According to rev-vdW-DF2, the Al-terminated Al3Ta(110) surface with one Al atom at 5.3 Å depth replaced by Zn has a z(Zn) − z(top atoms of clean surface) of -5.36 Å, a Δr(Zn) relative to the lattice site of 0.02 Å, a distance between Zn and the closest Al atom of 2.67 Å, a distance between Zn and the closest Ta atom of 2.88 Å, a Bader net atomic charge Q(Zn) of -0.63 e and a largest atomic displacement in the host lattice of 0.06 Å.